Computed values

- cubic Mg6SnO8 (Fm-3m): DFT-r2SCAN rms atomic displacement of magnesium per Cartesian direction at 0 K 0.050 Å, rms atomic displacement of tin per Cartesian direction at 0 K 0.029 Å, rms atomic displacement of oxygen per Cartesian direction at 0 K 0.052 Å
- rhombohedral Sr7Zr(BO3)6 (R-3): DFT-r2SCAN rms atomic displacement of strontium per Cartesian direction at 0 K 0.043 Å, rms atomic displacement of zirconium per Cartesian direction at 0 K 0.034 Å, rms atomic displacement of boron per Cartesian direction at 0 K 0.054 Å, rms atomic displacement of oxygen per Cartesian direction at 0 K 0.063 Å
- hexagonal Zr6FeGa2 (P-62m): DFT-r2SCAN rms atomic displacement of zirconium per Cartesian direction at 0 K 0.039 Å, rms atomic displacement of iron per Cartesian direction at 0 K 0.046 Å, rms atomic displacement of gallium per Cartesian direction at 0 K 0.044 Å
- hexagonal Ca2CuZn2P3 (P6_3/mmc): DFT-r2SCAN rms atomic displacement of calcium per Cartesian direction at 0 K 0.051 Å, rms atomic displacement of copper per Cartesian direction at 0 K 0.045 Å, rms atomic displacement of zinc per Cartesian direction at 0 K 0.047 Å, rms atomic displacement of phosphorus per Cartesian direction at 0 K 0.049 Å
- tetragonal MnFeSbO6 (P4_2nm): r²SCAN+U rms atomic displacement of manganese per Cartesian direction at 0 K 0.033 Å, rms atomic displacement of iron per Cartesian direction at 0 K 0.038 Å, rms atomic displacement of antimony per Cartesian direction at 0 K 0.028 Å, rms atomic displacement of oxygen per Cartesian direction at 0 K 0.052 Å
- orthorhombic LiScSiO4 (Pnma): DFT-r2SCAN rms atomic displacement of lithium per Cartesian direction at 0 K 0.094 Å, rms atomic displacement of scandium per Cartesian direction at 0 K 0.040 Å, rms atomic displacement of silicon per Cartesian direction at 0 K 0.041 Å, rms atomic displacement of oxygen per Cartesian direction at 0 K 0.055 Å
- monoclinic Sr2InHfO6 (P2_1/c): DFT-r2SCAN rms atomic displacement of strontium per Cartesian direction at 0 K 0.043 Å, rms atomic displacement of indium per Cartesian direction at 0 K 0.032 Å, rms atomic displacement of hafnium per Cartesian direction at 0 K 0.030 Å, rms atomic displacement of oxygen per Cartesian direction at 0 K 0.063 Å
- tetragonal La4Cu4O4SeS3 (P4mm): DFT-r2SCAN rms atomic displacement of lanthanum per Cartesian direction at 0 K 0.033 Å, rms atomic displacement of copper per Cartesian direction at 0 K 0.058 Å, rms atomic displacement of oxygen per Cartesian direction at 0 K 0.056 Å, rms atomic displacement of selenium per Cartesian direction at 0 K 0.043 Å, rms atomic displacement of sulfur per Cartesian direction at 0 K 0.053 Å